- Pd8Au (C2/m): r2SCAN cell length a 9.224 Å, lattice parameter b 8.342 Å, c-axis length 3.946 Å, crystal density 12.68 g/cm^3, mean nearest-neighbour distance 2.763 Å, mean nearest-neighbour (NN) distance of gold for a coordination number of 12 2.795 Å
- ZnSnSb2 (I-42d): PBEsol atomic volume 31.1 Å^3/atom
- Sr4BiTe2Br (I4/mmm): r2SCAN+D3(BJ)-ATM computed E_g^dir 1.322 eV
- La2OSe2 (Ibam), Sb substituting for Se, 1 in 12: PBEsol cell length a 6.531 Å, lattice parameter b 12.16 Å, c-axis length 6.010 Å, ⟨d⟩ from the doped site to its 7 NNs 3.244 Å, atomic volume change ΔΩ/Ω_0 1.493 %
- NbMoSe4 (Pmma): PET-OMat-S (machine-learned potential) (remark: doubtful: it includes the strain energy of another functional's geometry) formation energy from the elements -0.75 eV atom⁻¹
- PdNiAgIn2 (P3m1), Au substituting for Pd (next to 6 Ag, 2 In and 3 Ni), 1 in 6: r2SCAN substitution energy E_sub 0.18 eV
- MgHf4InC2 (P-6m2), tin-for-indium substitution, substituted fraction x = 1/4: HSE06 D(E) averaged from about 0.4 eV below to about 0.4 eV above E_F 0.330 states/eV per atom
- MgCdZn4S6 (R3), neutral vacancy on the sulfur sublattice (next to 1 Cd, 1 Mg and 2 Zn), 48-atom host supercell, chemical potentials taken from the elemental phases: MACE-MPA-0 (machine-learned potential) ΔE_f 3.09 eV
- Hf3Ta4NbC8 (P2/m), boron-for-carbon substitution (next to 3 Hf, 1 Nb and 2 Ta), substituted fraction x = 1/16: r2SCAN cell length a 6.421 Å, lattice parameter b 3.202 Å, c-axis length 9.066 Å, ⟨d⟩ from the doped site to its 6 NNs 2.278 Å, atomic volume change ΔΩ/Ω_0 0.566 %
- TiTaNiAu (P4mm): PET-OMat-S (machine-learned potential) elastic stiffness coefficient c44 94.82 GPa, ν_H 0.319, polycrystalline longitudinal elastic wave velocity v_l 4.525 km/s, shear sound speed (polycrystalline) 2.334 km/s, Debye temperature derived from elastic moduli 310.8 K
- Y3Rh2NiIn3 (P-62m), (10-10) face, thickness t = 19.3 Å: r2SCAN γ_surf 1.43 J/m2
- Y5ZrSb6 (C2/m), (010) face, thickness t = 12.8 Å: PET-MAD-S 1.6 (machine-learned potential) γ_surf 1.06 J/m2
- CrTiZrN3 (I4mm), (110) surface, 6.5 Å film: r2SCAN+rVV10 D(E) averaged from about 0.2 eV below to about 0.2 eV above E_F 0.261 states/eV per atom, DOS spin polarization near E_F 25.96 %, largest local spin magnetic moment μ_spin 2.992 μB
- BaCa2Mg (P4mm), (110) face, thickness t = 8.7 Å: r2SCAN work function 2.62 eV
- MgY2Sc, (110)-cut slab, ca. 7 Å thick, outermost magnesium exchanged for aluminum: mBEEF work function 3.06 eV
- Hf2Ir2Co2InGa (P-4m2), lead-for-indium substitution, substituted fraction x = 1/4: r2SCAN+rVV10 (remark: doubtful: it includes the strain energy of another functional's geometry) substitution energy E_sub 1.16 eV